Simulation summary

1. HgSb3Zn2 [Pbca, orthorhombic]: Boltzmann equation in r²SCAN off-diagonal share of the lattice thermal conductivity at 300 K from r2SCAN Boltzmann transport 24.19 %, r2SCAN BTE mode-averaged phonon linewidth normalized by frequency at 300 K 5.47 %, κl,avg (300 K, phonon BTE, r2SCAN) 0.63 W/(m·K)
2. scheelite-type YAsO4 [I41/a]: Boltzmann equation in r²SCAN off-diagonal share of the lattice thermal conductivity at 300 K from r2SCAN Boltzmann transport 3.00 %, κL anisotropy (max/min) at 300 K from the r²SCAN phonon BTE 1.47, lattice thermal conductivity along the least conductive direction at 300 K (BTE, r2SCAN) 8.86 W/(m·K), r2SCAN BTE mode-averaged phonon linewidth normalized by frequency at 300 K 1.10 %, κl,avg (300 K, phonon BTE, r2SCAN) 11.63 W/(m·K)